Q: What does r2SCAN+rVV10 with HSE06 band edges give for Pb on Bi's site in BiSbTe3 [R3m]?
A: The acceptor level (0/-) above Ev is 0.00 eV and the acceptor level (0/-) below Ec is 0.64 eV.

Task: estimate the r2SCAN+rVV10 with HSE06 band edges result for a F substitutional on S (F_S) in orthorhombic Ba₂TiS₄ [Pnma] (Wyck. 4c, x/a = 0.19, y/b = 0.25, z/c = 0.4) (remark: further charges may be stable).
Answer: donor level (+/0) above Ev 2.40 eV and donor level (+/0) below Ec 0.56 eV

Q: What does PBE0 give for the Ti–P complex (Ti_Si–P_Si) in beta-trisilicon tetranitride (remark: some electrons of P_Si–Ti_Si(-3) may be the host's own; some electrons of P_Si–Ti_Si(-4) may be the host's own; P_Si–Ti_Si(-4) may not be converged)?
A: The transition level (3-/4-) above Ev is 5.99 eV.

Task: estimate the r2SCAN with HSE06 band edges result for N on O's site in AgSO3F [P21] (site 2a at 0.06 0.27 0.75) (remark: further charges may be stable).
Answer: acceptor level (0/-) above Ev 2.27 eV and acceptor level (0/-) below Ec 2.12 eV

Q: What does HSE06 give for a Mo monovacancy (V_Mo) in monoclinic Bi₁₀Mo₃O₂₄ [C2] (remark: further charges may be stable; From another starting structure this defect rearranged the whole cell, so a lower form exists, its energies are upper limits, and its levels may be wrong)?
A: The transition level (3-/6-) above Ev is 2.21 eV and the transition level (3-/6-) below Ec is 1.61 eV.

Q: What does r2SCAN with HSE06 band edges give for Mg on Cu's site in Cu2HgSiS4 [Pmn21] (remark: further charges may be stable)?
A: The donor level (+/0) above Ev is 1.62 eV and the donor level (+/0) below Ec is 0.02 eV.

Task: estimate the HSE06 result for a Ga substitutional on Ge (Ga_Ge) in monoclinic AgAlGe₂O₆ [C2/c] (remark: further charges may be stable).
Answer: acceptor level (0/-) above Ev 0.64 eV and acceptor level (0/-) below Ec 2.60 eV

Task: estimate the HSE06 result for La on Hg's site in Cu2HgSiTe3Se [Cm].
Answer: donor level (+/0) above Ev 0.70 eV and donor level (+/0) below Ec 0.00 eV

Q: What does r2SCAN with HSE06 band edges give for C on O's site in TeO2 [Fdd2]?
A: The transition level (4+/3+) above Ev is 1.61 eV, the transition level (4+/3+) below Ec is 2.79 eV, the transition level (0/2-) above Ev is 2.70 eV and the transition level (0/2-) below Ec is 1.70 eV.

Task: estimate the r2SCAN+rVV10 with HSE06 band edges result for antisite Si on the Ge sublattice (Si_Ge) in monoclinic BaGeSiS₄ [P2₁/m] (remark: further charges may be stable).
Answer: transition level (2+/0) above Ev 1.05 eV and transition level (2+/0) below Ec 2.35 eV

Task: estimate the r2SCAN with HSE06 band edges result for magnesium replacing samarium in SmBO₃ [P-1] (lattice site 2i, frac. coords [0.06, 0.35, 0.27]) (remark: further charges may be stable; 4f levels left out).
Answer: acceptor level (0/-) above Ev 1.61 eV and acceptor level (0/-) below Ec 5.36 eV

Q: What does r2SCAN with HSE06 band edges give for a Ti self-interstitial (Tiᵢ) in monoclinic Bi₂Ti₄O₁₁ (bismuth tetratitanate) [C2/c] (remark: further charges may be stable)?
A: The transition level (4+/0) above Ev is 3.16 eV and the transition level (4+/0) below Ec is 0.44 eV.

Task: estimate the r2SCAN with HSE06 band edges result for the H interstitial (Hᵢ) in orthorhombic ordered Sr₀.₅Ca₀.₅CO₃ [Pmc2₁].
Answer: transition level (+/-) above Ev 3.33 eV and transition level (+/-) below Ec 3.46 eV

Task: estimate the HSE06 result for a Fe substitutional on Mg (Fe_Mg) in tetragonal ordered Mg₀.₂Cd₀.₈Te [I-4m2].
Answer: donor level (+/0) above Ev 0.01 eV and donor level (+/0) below Ec 1.85 eV

Task: estimate the HSE06 result for a Li substitutional on Hg (Li_Hg) in orthorhombic Rb₂Hg₃S₄ [Ibam] (Wyckoff site 4a, x = 0, y = 0, z = 0.25).
Answer: transition level (+/-) above Ev 0.98 eV and transition level (+/-) below Ec 1.75 eV

Task: estimate the r2SCAN with HSE06 band edges result for a Cu monovacancy (V_Cu) in monoclinic AgCuGeSe₃ [Cc].
Answer: acceptor level (0/-) above Ev 0.16 eV and acceptor level (0/-) below Ec 0.29 eV

Task: estimate the HSE06 result for the In–In complex (In_Cd–In_Cd) in sphalerite-type cadmium(II) telluride.
Answer: transition level (2+/0) above Ev 1.48 eV and transition level (2+/0) below Ec 0.04 eV

Q: What does r2SCAN with HSE06 band edges give for a Mn substitutional on Hf (Mn_Hf) in tetragonal Ba₂HfO₄ [I4/mmm] (remark: further charges may be stable)?
A: The acceptor level (0/-) above Ev is 2.66 eV, the acceptor level (0/-) below Ec is 2.20 eV, the double acceptor level (-/2-) above Ev is 3.56 eV and the double acceptor level (-/2-) below Ec is 1.29 eV.

Q: What does r2SCAN with HSE06 band edges give for a F monovacancy (V_F) in rhombohedral SrCaNF [R3m]?
A: The donor level (+/0) above Ev is 1.25 eV, the donor level (+/0) below Ec is 1.60 eV, the acceptor level (0/-) above Ev is 2.32 eV and the acceptor level (0/-) below Ec is 0.54 eV.

Q: What does r2SCAN+rVV10 with HSE06 band edges give for interstitial Sb in chalcostibite CuSbS2 [Pnma] (remark: further charges may be stable)?
A: The transition level (3+/+) above Ev is 0.62 eV, the transition level (3+/+) below Ec is 1.00 eV, the transition level (+/-) above Ev is 0.92 eV and the transition level (+/-) below Ec is 0.69 eV.

Q: What does HSE06 give for the vacancy–Y complex (V_O–Y_Al) in α-aluminium oxide [R-3c] (remark: a lower state of Y_Al–v_O(+3) may be missing)?
A: The triple donor level (3+/2+) above Ev is 0.24 eV and the triple donor level (3+/2+) below Ec is 7.87 eV.

Task: estimate the HSE06 result for a F substitutional on S (F_S) in kermesite (antimony oxysulfide) (2i site at (0.49, 0.21, 0.81)).
Answer: transition level (+/-) above Ev 1.76 eV and transition level (+/-) below Ec 0.19 eV

Task: estimate the HSE06 result for a Co substitutional on Sr (Co_Sr) in trigonal BaSr₂As₂ [P-3m1].
Answer: donor level (+/0) above Ev 0.22 eV, donor level (+/0) below Ec 1.81 eV, acceptor level (0/-) above Ev 1.38 eV and acceptor level (0/-) below Ec 0.64 eV

Task: estimate the r2SCAN+rVV10 with HSE06 band edges result for a Cl substitutional on S (Cl_S) in tetragonal Ba₃TiS₅ [I4/mcm] (Wyck. 4c, x/a = 0, y/b = 0, z/c = 0).
Answer: donor level (+/0) above Ev 2.11 eV and donor level (+/0) below Ec 0.10 eV